Simulation summary

compound & symmetry & system & theory & remark & result \\
\hline
monoclinic HfO2 & P21/c & Lu on Hf's site next to Y on Hf's site & PBE0 & the host may rearrange around Lu_Hf–Y_Hf(+2); the host may rearrange around Lu_Hf–Y_Hf(+1) & ε(1+/2+) − Ev 0.61 eV \\
SiO2 & I-42d & N on O's site & r²SCAN with HSE06 band edges & - & ε(0/1+) − Ev 1.28 eV; Ec − ε(0/1+) 6.42 eV; ε(1-/0) − Ev 4.00 eV; Ec − ε(1-/0) 3.71 eV \\
chalcopyrite-type BeSiP₂ & - & Hᵢ center & HSE06 & - & ε(1-/1+) − Ev 1.33 eV; Ec − ε(1-/1+) 0.54 eV \\
diamond-cubic Ge & Fd-3m, no. 227 & Fᵢ center & HSE06 & - & ε(1-/1+) − Ev 0.12 eV; Ec − ε(1-/1+) 0.63 eV \\